Simulation summary

The initial uptake of RuO4 with no inhibitor on TiN(111), with a full layer of NH in the places of the next N versus amorphous SiO2 with 4.1 OH per nm² (precursor gas at 10 Pa) was studied in transition-state theory on r2SCAN+rVV10 (no better than guessing on published processes) (remark: this method missed its lab check on sticking probabilities; first steps on ideal surfaces, not a film's selectivity; one patch of a glass that a learned potential made; the limits are for a further step that takes 1 s or no time; the slab has a lower form; this approach missed its lab check on selectivity; uptake on NH-covered TiN may be too high), where its lower limit of log10 of the uptake rate on NH-covered TiN over that on SiO2 (150 °C) equals 11.3, its lower limit of log10 of the uptake rate on NH-covered TiN over that on SiO2 (250 °C) equals 10.0, its lower limit of log10 of the uptake rate on NH-covered TiN over that on SiO2 (350 °C) equals 9.1, its upper limit of log10 of the uptake rate on NH-covered TiN over that on SiO2 (150 °C) equals 23.4, its upper limit of log10 of the uptake rate on NH-covered TiN over that on SiO2 (250 °C) equals 22.0 and its upper limit of log10 of the uptake rate on NH-covered TiN over that on SiO2 (350 °C) equals 21.1.